Computed values

[r²SCAN] bcc Mo(110) / 7 atomic planes of Ta-terminated rock-salt TaN(111) / fcc Cu(111) junction, layers named in order from the bottom, domain matching 10:9:12 in surface cells, strain within 3.8%, close-packed rows offset in azimuth by 0° then 29° relative to the preceding layer (remark: an idealized interface; a lower structure may exist): net charge per unit area of the bottom Mo from Bader analysis = -1.9 e/nm², Bader charge per area on the TaN (positive = electron deficit) = 6.0 e/nm², areal Bader charge density of the top Cu = -4.1 e/nm²
[r2SCAN+rVV10] bcc Mo(110) / one sheet of graphene / hcp Ru(0001) junction, layers from the bottom up, 17:24:18 surface unit cells, at most 2.6% strain, close-packed rows turned 5° then 29° layer by layer, zigzag rows for the sheet (remark: an idealized interface; a layer is distorted or partly rebuilt): net charge per unit area of the bottom Mo from Bader analysis = 3.2 e/nm², net Bader charge per area of the graphene = -4.5 e/nm², areal Bader charge density of the top Ru = 1.3 e/nm²
[r²SCAN] the bcc Mo(110) / 4 atomic planes of bcc Ta(110) / hcp Ru(0001) junction, listed from the bottom up, matched at 5:5:6 surface cells, strained by up to 2.6%, each crystal's close-packed rows turned from the last one's by 0° then 19° (remark: an idealized interface): net charge per unit area of the bottom Mo from Bader analysis = -2.3 e/nm², areal Bader charge density of the Ta = 7.2 e/nm², areal Bader charge density of the top Ru = -4.9 e/nm²
[r²SCAN] contact between the (110) face of body-centered cubic molybdenum and the (001) face of RhSi in the B20 structure, stack given from the bottom upwards, 6:2 matched surface cells, coherency strain up to 2.5%, azimuthal misorientation 13° between successive crystals' close-packed rows (remark: an idealized interface): net charge per unit area of the bottom Mo from Bader analysis = 3.0 e/nm², net Bader charge per unit area of the upper RhSi = -3.0 e/nm²
[r²SCAN] the bcc Mo(110) / about 10 Å of melt-quenched Ti3SiN4 / bcc Mo(110) junction, the lowest in energy of 3 small samples, listed from the bottom up, close-packed rows parallel (remark: a learned potential made the glass): net charge per unit area of the bottom Mo from Bader analysis = 5.1 e/nm², Bader charge per area on the Ti3SiN4 (positive = electron deficit) = -9.8 e/nm², areal Bader charge density of the top Mo = 4.6 e/nm²
[r²SCAN] the bcc Mo(110) / Pd3Si-terminated Fe2P-type Pd2Si(0001) junction, listed from the bottom up, matched at 21:4 surface cells, strained by up to 1.6%, each crystal's close-packed rows turned from the last one's by 14° (remark: an idealized interface): net charge per unit area of the bottom Mo from Bader analysis = 3.2 e/nm², net Bader charge per unit area of the upper Pd2Si = -3.2 e/nm²
[r²SCAN] bcc Mo(110) / 4 atomic planes of bcc Ta(110) / fcc Cu(111) junction, layers named in order from the bottom, domain matching 7:7:9 in surface cells, strain within 3.9%, close-packed rows offset in azimuth by 0° then 6° relative to the preceding layer (remark: an idealized interface): net charge per unit area of the bottom Mo from Bader analysis = -2.2 e/nm², areal Bader charge density of the Ta = 6.1 e/nm², areal Bader charge density of the top Cu = -3.9 e/nm²
[r²SCAN] the bcc Mo(110) / C49 HfSi2(001) junction, listed from the bottom up, matched at 12:3 surface cells, strained by up to 2.9%, each crystal's close-packed rows turned from the last one's by 17° (remark: an idealized interface): net charge per unit area of the bottom Mo from Bader analysis = 0.5 e/nm², net Bader charge per unit area of the upper HfSi2 = -0.5 e/nm²
[r²SCAN] contact between the (110) face of body-centered cubic molybdenum and the (001) face of PtAl in the B20 structure, stack given from the bottom upwards, 20:6 matched surface cells, coherency strain up to 1%, azimuthal misorientation 6° between successive crystals' close-packed rows (remark: an idealized interface): net charge per unit area of the bottom Mo from Bader analysis = 1.2 e/nm², net Bader charge per unit area of the upper PtAl = -1.2 e/nm²
[r²SCAN] bcc Mo(001) / Si-terminated C11b MoSi2(001) junction, stacking listed from the bottom, up to 0.8% strain, close-packed rows aligned (remark: an idealized interface): net charge per unit area of the bottom Mo from Bader analysis = 2.4 e/nm², net Bader charge per unit area of the upper MoSi2 = -2.4 e/nm²
[r²SCAN] bcc Mo(110) / Pmmn Cu3Al(100) junction, stack given from the bottom upwards, 10:3 matched surface cells, coherency strain up to 1.1%, azimuthal misorientation 5° between successive crystals' close-packed rows (remark: an idealized interface): net charge per unit area of the bottom Mo from Bader analysis = 0.6 e/nm², net Bader charge per unit area of the upper Cu3Al = -0.6 e/nm²
[r²SCAN] the bcc Mo(110) / Al4-terminated Pnma Al3Ni(011) junction, listed from the bottom up, matched at 8:1 surface cells, strained by up to 2.2%, each crystal's close-packed rows turned from the last one's by 12° (remark: an idealized interface): net charge per unit area of the bottom Mo from Bader analysis = -3.2 e/nm², net Bader charge per unit area of the upper Al3Ni = 3.2 e/nm²
[r²SCAN] bcc Mo(110) / 1 atomic plane of hcp Ti(0001) / bcc Mo(110) junction, from bottom to top, 15:14:15 cell coincidence, strain no more than 0.9%, close-packed rows aligned (remark: an idealized interface; a layer is distorted or partly rebuilt): net charge per unit area of the bottom Mo from Bader analysis = -6.2 e/nm², areal Bader charge density of the Ti = 12.3 e/nm², areal Bader charge density of the top Mo = -6.2 e/nm²
[r²SCAN] the bcc Mo(110) / 7 atomic planes of N-terminated rock-salt TiN(111) / fcc Cu(111) junction, listed from the bottom up, matched at 10:9:12 surface cells, strained by up to 1.9%, each crystal's close-packed rows turned from the last one's by 0° then 29° (remark: an idealized interface): net charge per unit area of the bottom Mo from Bader analysis = 10.0 e/nm², Bader charge per area on the TiN (positive = electron deficit) = -14.5 e/nm², areal Bader charge density of the top Cu = 4.5 e/nm²
[r²SCAN] bcc Mo(110) / 6 atomic planes of O-terminated monoclinic MoO2(010) / bcc Mo(110) junction, layers named in order from the bottom, domain matching 12:3:12 in surface cells, strain within 2.8%, close-packed rows offset in azimuth by 12° then 12° relative to the preceding layer (remark: an idealized interface; a layer is distorted or partly rebuilt; a lower structure may exist): net charge per unit area of the bottom Mo from Bader analysis = 5.5 e/nm², Bader charge per area on the MoO2 (positive = electron deficit) = -11.0 e/nm², areal Bader charge density of the top Mo = 5.5 e/nm²
[r²SCAN] Mo/Ta2ON/Mo sandwich with bcc (110) leads and ~10 Å of melt-quenched Ta2ON, lowest-energy structure of 3 small-cell samples, stack written from bottom to top, close-packed directions parallel (remark: a learned potential made the glass; the film is partly ordered): net charge per unit area of the bottom Mo from Bader analysis = -2.2 e/nm², Bader charge per area on the Ta2ON (positive = electron deficit) = -0.4 e/nm², areal Bader charge density of the top Mo = 2.6 e/nm²